First-principles data

Crystal, Symmetry, Functional, Result
LiSiON, Pca21, GW (G0W0 from r²SCAN), computed band gap 8.3 eV
Li3Fe5O8, C2/m, r²SCAN+U, maximum atomic magnetic moment μ_max 3.99 μ_B; μ0M 1.16 T; energy of the lowest non-ferromagnetic order relative to the ferromagnetic state -10 meV per magnetic atom
Hf2Au, I4/mmm, PBE, net magnetization 0.0 Bohr magnetons per atom
Mn4Rh, I4/m, r2SCAN, ΔEf -0.2 eV per atom
AlOF, Pmmn, HSE06+D3, computed band gap 7.8 eV
BaPtTe2, Cmcm, HSE06, computed band gap 0.8 eV
GeP2S, Pmn21, r²SCAN+rVV10, average volume per atom 21 A^3/atom
Li2SiN2, I-42d, HSE06, computed band gap 5.8 eV